First-principles data

r2SCAN+rVV10 run on ordered GeS1.5Se0.5 (space group Pm, #6), -1% biaxial strain in the (100) plane finished: distance from germanium to the furthest atom in its first coordination sphere = 2.509 Å, relative change in the (100) interplanar spacing = 0.647 %
r2SCAN run on Cu2GeTe3 (space group Imm2), -1.5% uniaxial strain along [001] finished: distance from germanium to the furthest atom in its first coordination sphere = 2.708 Å, average lateral strain = 0.572 %
r2SCAN run on ordered K2Si0.5Ge0.5P2 (space group I222, #23), +1% uniaxial strain along [001] finished: distance from germanium to the furthest atom in its first coordination sphere = 2.348 Å, average lateral strain = -0.210 %
r2SCAN+rVV10 run on Ge3O4 (space group P2_1/c, #14), -0.75% uniaxial strain along [001] finished: distance from germanium to the furthest atom in its first coordination sphere = 1.927 Å, average lateral strain = 0.326 %
r2SCAN run on Sn7Ge (space group Cm), at 6 GPa finished: distance from germanium to the furthest atom in its first coordination sphere = 2.626 Å, ΔV/V_0 = -9.905 %
PBEsol run on Ge2STe (space group Cm), +1% biaxial strain in the (100) plane finished: distance from germanium to the furthest atom in its first coordination sphere = 3.142 Å, relative change in the (100) interplanar spacing = -1.073 %
r2SCAN run on GeO3Zn (space group Amm2, #38) finished: distance from germanium to the furthest atom in its first coordination sphere = 1.809 Å
HSE06 run on ordered Si0.5Ge0.5O2 (space group P1, #1), at 6 GPa finished: distance from germanium to the furthest atom in its first coordination sphere = 1.737 Å, ΔV/V_0 = -14.76 %
r2SCAN run on GaGe3Ti2 (space group Amm2, #38) finished: distance from germanium to the furthest atom in its first coordination sphere = 3.222 Å
r2SCAN run on ordered Hf0.25Zr0.25Ti0.5TaGe (space group Amm2, #38), at 4 GPa finished: distance from germanium to the furthest atom in its first coordination sphere = 2.775 Å, ΔV/V_0 = -2.367 %
PBEsol run on Ge2Si (space group Imm2), -4.5% uniaxial strain along [001] finished: distance from germanium to the furthest atom in its first coordination sphere = 2.441 Å, average lateral strain = 1.378 %
r2SCAN run on monoclinic Cu2GeS3, +1.5% biaxial strain in the (001) plane finished: distance from germanium to the furthest atom in its first coordination sphere = 2.351 Å, relative change in the (001) interplanar spacing = -0.976 %
r2SCAN run on GeNiTi (space group Pnma, #62), -2% uniaxial strain along [010] finished: distance from germanium to the furthest atom in its first coordination sphere = 2.659 Å, average lateral strain = 0.657 %
PBEsol run on ordered Si0.5Ge0.375Sn0.125 (space group Cm, #8), -3% biaxial strain in the (001) plane finished: distance from germanium to the furthest atom in its first coordination sphere = 2.585 Å, relative change in the (001) interplanar spacing = 1.848 %
r2SCAN run on Ge3O2Se4 (space group P1, #1), +1.2% biaxial strain in the (010) plane finished: distance from germanium to the furthest atom in its first coordination sphere = 1.787 Å, relative change in the (010) interplanar spacing = -0.870 %
r2SCAN run on ordered Si0.5Ge0.5 (space group Imm2, #44) finished: distance from germanium to the furthest atom in its first coordination sphere = 2.487 Å